We ran HSE on a (11-20)-oriented Al<sub>3</sub>Pt<sub>4</sub>Sc surface (space group #166) (film thickness 10.7 Å) and found that its work function is 4.7 eV. We ran HISS on Ba2HgAsBi (space group Cmc21) and found that its calculated smallest direct gap is 0.282 eV. We ran DFT-LDA on a (10-10)-oriented Al<sub>3</sub>As<sub>2</sub>Sb surface (space group #186) (film thickness 7.1 Å) and found that its ionization energy is 5.0 eV. We ran PET-OMat-S (machine-learned potential) on MnCrTa<sub>4</sub> (space group #38) and found that its formation energy is 0.0 eV per atom. When NiRu<sub>4</sub>V<sub>3</sub> (space group #139) is calculated with HSE, the density of states within about 0.2 eV of the Fermi level is 0.491 states/eV per atom. When In<sub>2</sub>La<sub>6</sub>N (space group #225) is calculated with r²SCAN, the lattice constant a is 10.30 Å, the density is 6.547 g/cm³, the mean distance to the nearest neighbour is 2.762 Å and the shortest distance between two atoms is 2.511 Å. When a neutral Pd vacancy in Pt2PdGe (space group Fmmm) (32-atom cell, from the pure elements) is calculated with GGA-PBEsol, the formation energy is 1.2 eV. When the neutral silicon vacancy (next to 3 Rh, 1 Si and 5 Y) in RhY<sub>2</sub>Si<sub>2</sub> (space group #12) (30-atom host supercell) is calculated with r²SCAN, the density of states within about 0.4 eV of the Fermi level is 0.558 states/eV per atom.